Calculated properties

With DFT-PBEsol, we obtain for strontium magnesium phosphide (SrMg₂P₂) in P3̄m1 (+1.6% uniaxial strain along [0001]) a lowest optical phonon at the zone centre (negative if imaginary) of 124.5 cm⁻¹, a mean lattice thermal conductivity at 300 K of 6.223 W/(m K), a lattice thermal conductivity across the c axis at 300 K of 6.684 W/(m K), a lattice thermal conductivity along the c axis at 300 K of 5.301 W/(m K) and a mean lattice thermal conductivity at 300 K with a single isotope of each element of 6.302 W/(m K).
Calculations on Pt3Cd in Pm-3m (on the lattice of Pt3Ag) with DFT (r2SCAN) (remark: doubtful: differences from other cells or methods may come from unequal k-meshes, smearings or other settings) yield a lowest optical phonon at the zone centre (negative if imaginary) of 119.3 cm⁻¹.